Within N12, KAl₆ [#221] is found to have a Voigt-Reuss-Hill Poisson ratio ν_VRH of 0.423. Within SOGGA, Cr3Sn [Pm-3n] is found to have a Voigt-Reuss-Hill Poisson ratio ν_VRH of 0.300, a longitudinal sound velocity v_l (polycrystalline) of 6.439 km s⁻¹, a polycrystalline transverse sound velocity of 3.439 km s⁻¹ and a θ_D^el of 484.5 K. Within r2SCAN, CsAsCl₆ [#216] is found to have a Voigt-Reuss-Hill Poisson ratio ν_VRH of 0.328, a longitudinal sound velocity v_l (polycrystalline) of 1.924 km s⁻¹, a polycrystalline transverse sound velocity of 0.973 km s⁻¹ and a θ_D^el of 100.2 K. Within PBEsol, Hf₃Al [#223] is found to have a Voigt-Reuss-Hill Poisson ratio ν_VRH of 0.277, a longitudinal sound velocity v_l (polycrystalline) of 4.076 km s⁻¹, a polycrystalline transverse sound velocity of 2.263 km s⁻¹ and a θ_D^el of 276.8 K. Pd₇Pb [#225] was studied in r2SCAN, where its Voigt-Reuss-Hill Poisson ratio ν_VRH equals 0.397, its longitudinal sound velocity v_l (polycrystalline) equals 4.137 km s⁻¹, its polycrystalline transverse sound velocity equals 1.711 km s⁻¹ and its θ_D^el equals 229.5 K. Sn₃ZrO [#221] was studied in vdW-DF2, where its Voigt-Reuss-Hill Poisson ratio ν_VRH equals 0.380, its longitudinal sound velocity v_l (polycrystalline) equals 3.432 km s⁻¹, its polycrystalline transverse sound velocity equals 1.512 km s⁻¹ and its θ_D^el equals 176.5 K. TaMo₂ [#227] was studied in r2SCAN, where its Voigt-Reuss-Hill Poisson ratio ν_VRH equals 0.390, its longitudinal sound velocity v_l (polycrystalline) equals 5.154 km s⁻¹, its polycrystalline transverse sound velocity equals 2.188 km s⁻¹ and its θ_D^el equals 286.8 K. Cr₃Mo₅ [#229] was studied in PBEsol, where its Voigt-Reuss-Hill Poisson ratio ν_VRH equals 0.311, its longitudinal sound velocity v_l (polycrystalline) equals 6.759 km s⁻¹, its polycrystalline transverse sound velocity equals 3.538 km s⁻¹ and its θ_D^el equals 490.6 K. La₃RuSn [#221] was studied in vdW-DF-cx, where its Voigt-Reuss-Hill Poisson ratio ν_VRH equals 0.283, its longitudinal sound velocity v_l (polycrystalline) equals 3.828 km s⁻¹, its polycrystalline transverse sound velocity equals 2.107 km s⁻¹ and its θ_D^el equals 221.3 K. Within r2SCAN, YGaF6 [Fm-3m] is found to have a Voigt-Reuss-Hill Poisson ratio ν_VRH of 0.319, a longitudinal sound velocity v_l (polycrystalline) of 6.741 km s⁻¹, a polycrystalline transverse sound velocity of 3.478 km s⁻¹ and a θ_D^el of 453.2 K. TlSbF6 [R-3] was studied in r2SCAN (remark: doubtful: two programs disagree under PBEsol), where its Voigt-Reuss-Hill Poisson ratio ν_VRH equals 0.305. Within r2SCAN, MgScIr₄ [#216] is found to have a Voigt-Reuss-Hill Poisson ratio ν_VRH of 0.332, a longitudinal sound velocity v_l (polycrystalline) of 4.919 km s⁻¹, a polycrystalline transverse sound velocity of 2.469 km s⁻¹ and a θ_D^el of 323.6 K. B₄As₃N [#215] was studied in LDA, where its Voigt-Reuss-Hill Poisson ratio ν_VRH equals 0.164, its calculated Vickers hardness (empirical relation) equals 23.52 GPa, its longitudinal sound velocity v_l (polycrystalline) equals 8.583 km s⁻¹, its polycrystalline transverse sound velocity equals 5.443 km s⁻¹ and its θ_D^el equals 798.2 K. RePd₁₂ [#204] was studied in r2SCAN, where its Voigt-Reuss-Hill Poisson ratio ν_VRH equals 0.360, its longitudinal sound velocity v_l (polycrystalline) equals 4.540 km s⁻¹, its polycrystalline transverse sound velocity equals 2.124 km s⁻¹ and its θ_D^el equals 285.9 K. Within HSE06, rock-salt radium oxide is found to have a Voigt-Reuss-Hill Poisson ratio ν_VRH of 0.291, a longitudinal sound velocity v_l (polycrystalline) of 3.597 km s⁻¹, a polycrystalline transverse sound velocity of 1.953 km s⁻¹ and a θ_D^el of 227.2 K. Within PBEsol, Cs₂CdZnF₆ [#225] is found to have a Voigt-Reuss-Hill Poisson ratio ν_VRH of 0.308, a longitudinal sound velocity v_l (polycrystalline) of 4.423 km s⁻¹, a polycrystalline transverse sound velocity of 2.331 km s⁻¹ and a θ_D^el of 307.0 K. Rb₂TaBr₆ [#225] was studied in r2SCAN, where its Voigt-Reuss-Hill Poisson ratio ν_VRH equals 0.276, its longitudinal sound velocity v_l (polycrystalline) equals 2.263 km s⁻¹, its polycrystalline transverse sound velocity equals 1.258 km s⁻¹ and its θ_D^el equals 129.8 K. Within LDA, Mn₃PbGe₂ [#191] is found to have a Voigt-Reuss-Hill Poisson ratio ν_VRH of 0.252, a longitudinal sound velocity v_l (polycrystalline) of 5.344 km s⁻¹, a polycrystalline transverse sound velocity of 3.078 km s⁻¹ and a θ_D^el of 410.4 K. Na₂CdZnF₆ [#225] was studied in optB88-vdW, where its Voigt-Reuss-Hill Poisson ratio ν_VRH equals 0.395, its longitudinal sound velocity v_l (polycrystalline) equals 4.964 km s⁻¹, its polycrystalline transverse sound velocity equals 2.067 km s⁻¹ and its θ_D^el equals 282.5 K. TaIr₂ [#227] (with the lattice vectors of TaCo₂) was studied in HSE06, where its Voigt-Reuss-Hill Poisson ratio ν_VRH equals 0.331, its longitudinal sound velocity v_l (polycrystalline) equals 6.342 km s⁻¹, its polycrystalline transverse sound velocity equals 3.188 km s⁻¹ and its θ_D^el equals 446.5 K. rock-salt calcium oxide was studied in LDA, where its Voigt-Reuss-Hill Poisson ratio ν_VRH equals 0.225, its longitudinal sound velocity v_l (polycrystalline) equals 8.288 km s⁻¹, its polycrystalline transverse sound velocity equals 4.938 km s⁻¹ and its θ_D^el equals 689.6 K. Measurements on it find a Poisson's ratio of 0.223 (rock salt, 273 K, Hill average of single-crystal constants, ultrasonic pulse), a longitudinal speed of sound of 7.933 km/s (rock salt, 273 K, Hill average of single-crystal constants, ultrasonic pulse), a transverse speed of sound of 4.739 km/s (rock salt, 273 K, Hill average of single-crystal constants, ultrasonic pulse) and a Debye temperature of 671 K (300 K, from elastic constants). Within PBEsol, niobium [#227] is found to have a Voigt-Reuss-Hill Poisson ratio ν_VRH of 0.375, a longitudinal sound velocity v_l (polycrystalline) of 5.426 km s⁻¹, a polycrystalline transverse sound velocity of 2.427 km s⁻¹ and a θ_D^el of 309.8 K. When Nb (Im-3m) is measured, the longitudinal speed of sound is 4.92 km/s (polycrystal, 293 K), the transverse speed of sound is 2.11 km/s (ultrasonic) and the Debye temperature is 277 K (low-temperature limit). When Nb (bcc, Im-3m) is measured, the Poisson's ratio is 0.38 (293 K). Within AM05, MgAlBr₆ [#225] is found to have a Voigt-Reuss-Hill Poisson ratio ν_VRH of 0.328, a longitudinal sound velocity v_l (polycrystalline) of 3.739 km s⁻¹, a polycrystalline transverse sound velocity of 1.890 km s⁻¹ and a θ_D^el of 195.6 K. face-centered cubic nickel was studied in PBEsol (remark: doubtful), where its Voigt-Reuss-Hill Poisson ratio ν_VRH equals 0.298 and its longitudinal sound velocity v_l (polycrystalline) equals 6.258 km s⁻¹. Experimentally, it has a Poisson's ratio of 0.31 (293 K) and a longitudinal speed of sound of 5814 m/s, or 5.814 km/s (293 K, unmagnetised, hard). Within vdW-DF-cx, PtAg₃ [#221] is found to have a Voigt-Reuss-Hill Poisson ratio ν_VRH of 0.372, a longitudinal sound velocity v_l (polycrystalline) of 3.874 km s⁻¹, a polycrystalline transverse sound velocity of 1.746 km s⁻¹ and a θ_D^el of 230.6 K. Cs₂PdH₆ [#225] (with the lattice vectors of Rb₂PdH₆) was studied in WC, where its Voigt-Reuss-Hill Poisson ratio ν_VRH equals 0.398, its longitudinal sound velocity v_l (polycrystalline) equals 2.744 km s⁻¹, its polycrystalline transverse sound velocity equals 1.129 km s⁻¹ and its θ_D^el equals 148.3 K. A15 Nb₃Pt [#223] was studied in r2SCAN, where its Voigt-Reuss-Hill Poisson ratio ν_VRH equals 0.321, its longitudinal sound velocity v_l (polycrystalline) equals 5.425 km s⁻¹, its polycrystalline transverse sound velocity equals 2.785 km s⁻¹ and its θ_D^el equals 359.4 K. Within PBEsol, Li₂BeSn [#216] is found to have a Voigt-Reuss-Hill Poisson ratio ν_VRH of 0.168, a longitudinal sound velocity v_l (polycrystalline) of 5.328 km s⁻¹, a polycrystalline transverse sound velocity of 3.367 km s⁻¹ and a θ_D^el of 451.1 K. B1 cadmium oxide (with the lattice vectors of CaO) was studied in r2SCAN, where its Voigt-Reuss-Hill Poisson ratio ν_VRH equals 0.327, its longitudinal sound velocity v_l (polycrystalline) equals 4.772 km s⁻¹, its polycrystalline transverse sound velocity equals 2.421 km s⁻¹ and its θ_D^el equals 336.0 K. Experimentally, unstrained CdO (cubic, Fm-3m) has a Debye temperature of 415 K. lithium oxide [#225] was studied in PBEsol, where its Voigt-Reuss-Hill Poisson ratio ν_VRH equals 0.167, its longitudinal sound velocity v_l (polycrystalline) equals 9.295 km s⁻¹, its polycrystalline transverse sound velocity equals 5.876 km s⁻¹ and its θ_D^el equals 962.8 K. Na9AsTe3 [Pm-3m] was studied in r2SCAN, where its Voigt-Reuss-Hill Poisson ratio ν_VRH equals 0.234, its longitudinal sound velocity v_l (polycrystalline) equals 3.737 km s⁻¹, its polycrystalline transverse sound velocity equals 2.201 km s⁻¹ and its θ_D^el equals 235.7 K. Within PBEsol, barium bismuthate [#221] (at a pressure of 2 GPa) is found to have a Voigt-Reuss-Hill Poisson ratio ν_VRH of 0.285, a longitudinal sound velocity v_l (polycrystalline) of 5.178 km s⁻¹, a polycrystalline transverse sound velocity of 2.841 km s⁻¹ and a θ_D^el of 371.6 K.